DFT results

* Ir5TaZr6 (Cmmm), 193Ir Mössbauer spectrum: r2SCAN mean isomer shift against Ir metal 1.52 mm/s
* BrF8H2Rb (C2/m): r2SCAN quadrupole coupling size (H) 0.255 MHz, highest NQR line (H) 0.191 MHz, field gradient Vzz (Br) 1.43 ×10²¹ V/m², field gradient's asymmetry (Br) 0.36, quadrupole coupling size (Br) 10.7 MHz, highest NQR line (Br) 5.46 MHz